DFT results

Task: estimate the r²SCAN result for Ru on Ti's site at the I2 stacking fault on (0001) in Ti [P63/mmc].
Answer: d_min(Ru–X) at the site nearest the fault plane, X = any neighboring atom 2.586 Å, dNN(Ru) far from the fault 2.529 Å and ΔV_rel at a site remote from the fault plane -4.5 Å^3

Task: estimate the r²SCAN result for an added Ru atom in a-Y2O3 (in the -1 charge state, mean over the most stable site of each cell) (remark: this method missed its lab check; a learned potential made the glass; charge or spin leaves the guest in some cells).
Answer: minimum interatomic distance to Ru 2.13 Å